Computed values

According to HSE06 on r2SCAN geometries, a Ga atom (bonded to 5 O; 3.41 Å from the defect) at interstitial H (charge -1; as H on metal; nearest metals Ga at 1.5 Å, Ga at 2.6 Å, Ga at 3.4 Å, Ga at 3.4 Å and Ga at 3.5 Å) in amorphous Ga2O3 (remark: such values missed their lab check; a learned potential made the glass; usually not the lowest form at this charge) has a quadrupole coupling C_Q of ⁷¹Ga of -20.5 MHz.

At the HSE06 on r2SCAN geometries level, a Ga atom (bonded to 4 O; 3.84 Å from the defect) at interstitial H (charge +1; as a hydroxyl; nearest metals Ga at 2.5 Å, Ga at 2.6 Å, In at 2.7 Å, Ga at 3.2 Å and Ga at 3.4 Å) in amorphous In-Ga-O with In:Ga = 1:5 (remark: such values missed their lab check; a learned potential made the glass; includes a lasting rearrangement of the glass) shows a quadrupole coupling C_Q of ⁷¹Ga of -15.2 MHz.

At the HSE06 on r2SCAN geometries level, a Ga atom (bonded to 4 O at 1.81 to 1.88 Å) in amorphous InGaZnO_x (In/Ga/Zn molar ratio 3/2/1) (defect-free, quenched sample 3) (remark: such values missed their lab check; a learned potential made the glass; the sign means little, as η is near 1) shows a quadrupole coupling C_Q of ⁷¹Ga of -12.7 MHz.

At the HSE06 on r2SCAN geometries level, a Ga atom (bonded to 4 O at 1.83 to 1.91 Å) in amorphous InGaZnO_x (In/Ga/Zn molar ratio 2/1/2) (defect-free, quenched sample 6) (remark: such values missed their lab check; a learned potential made the glass) shows a quadrupole coupling C_Q of ⁷¹Ga of -14.8 MHz.